Computed values

formula	symmetry	system	functional	remark	distance between the Co-Al neighbours that the load stretches most (at 12.5% tensile strain) [Å]	distance between the Co-Al neighbours that the load stretches most (at 15% tensile strain) [Å]	distance between the Co-Al neighbours that the load stretches most (at 17.5% tensile strain) [Å]	distance between the Co-Al neighbours that the load stretches most (at 20% tensile strain) [Å]	distance between the Co-Al neighbours that the load stretches most (at 22.5% tensile strain) [Å]	distance between the Co-Al neighbours that the load stretches most (at 25% tensile strain) [Å]
cobalt aluminide	Pm-3m, No. 221	in tension along [110], other stresses relaxed	r²SCAN	run without spin, though a magnetic state lies lower at the highest stress; past the first instability in r2SCAN	2.631	2.672	2.713	2.755	2.798	2.840